Computed values

Calculations on NaDyCu6O8 (Pm-3) with r2SCAN+U (remark: 4f levels left out) yield a calculated smallest direct band-gap energy E_g,dir of 1.20 eV.
With hybrid DFT (HSE06), we obtain for monoclinic BeZnAsI (P21/m) a calculated smallest direct band-gap energy E_g,dir of 2.31 eV and a calculated band gap in the presence of spin-orbit coupling of 2.08 eV.
With hybrid DFT (HSE06), we obtain for orthorhombic GaVI2Cl (Cmcm) a calculated smallest direct band-gap energy E_g,dir of 2.99 eV.
Calculations on Gd4V3O4Se5 (R-3m) with hybrid DFT (HSE06) yield a calculated smallest direct band-gap energy E_g,dir of 2.74 eV and a calculated band gap in the presence of spin-orbit coupling of 2.58 eV.
Calculations on half-Heusler NbIrGe (F-43m) with hybrid DFT (HSE06) yield a calculated smallest direct band-gap energy E_g,dir of 1.95 eV, a calculated band gap in the presence of spin-orbit coupling of 1.26 eV, a density of 11.21 g/cc and a formation energy ΔE_cp relative to the most competing phases of -190 meV/atom.
Calculations on Sn2Ge5Si (I-4) with HSEsol yield a calculated smallest direct band-gap energy E_g,dir of 0.86 eV, a calculated band gap in the presence of spin-orbit coupling of 0.58 eV, a density of 5.32 g/cc and a formation energy ΔE_cp relative to the most competing phases of 35 meV/atom.
With hybrid DFT (HSE06), we obtain for hexagonal Ca2Ge (P-62m) a calculated smallest direct band-gap energy E_g,dir of 0.33 eV and a calculated band gap in the presence of spin-orbit coupling of 0.33 eV.
Calculations on orthorhombic MnAl2GeN4 (Pmn21) with hybrid DFT (HSE06) yield a calculated smallest direct band-gap energy E_g,dir of 3.69 eV and a calculated band gap in the presence of spin-orbit coupling of 3.69 eV.
Calculations on rhombohedral CaMgHf2O6 (R-3) with hybrid DFT (HSE06) yield a calculated smallest direct band-gap energy E_g,dir of 6.79 eV.
With hybrid DFT (HSE06), we obtain for tetragonal Ba2Zr6BCl17 (I4/m) a calculated smallest direct band-gap energy E_g,dir of 1.78 eV.
With hybrid DFT (HSE06), we obtain for rhombohedral Re2O7 (R-3) a calculated smallest direct band-gap energy E_g,dir of 5.12 eV.
Calculations on tetragonal Cs4In5TaSe12 (I-42m) with hybrid DFT (HSE06) yield a calculated smallest direct band-gap energy E_g,dir of 2.17 eV, a calculated band gap in the presence of spin-orbit coupling of 2.06 eV, a density of 4.48 g/cc and a formation energy ΔE_cp relative to the most competing phases of 32 meV/atom.
With hybrid DFT (HSE06), we obtain for Li2Be8C3N2 (R-3m) a calculated smallest direct band-gap energy E_g,dir of 4.23 eV.
Calculations on tetragonal CuHg2AlSe4 (I-4) with hybrid DFT (HSE06) yield a calculated smallest direct band-gap energy E_g,dir of 0.88 eV and a calculated band gap in the presence of spin-orbit coupling of 0.79 eV.
Calculations on rhombohedral In6AlAs7 (R3) with hybrid DFT (HSE06) yield a calculated smallest direct band-gap energy E_g,dir of 0.77 eV and a calculated band gap in the presence of spin-orbit coupling of 0.65 eV.
With hybrid DFT (HSE06), we obtain for orthorhombic Ca2LaYGa2O8 (Pmc21) a calculated smallest direct band-gap energy E_g,dir of 5.29 eV.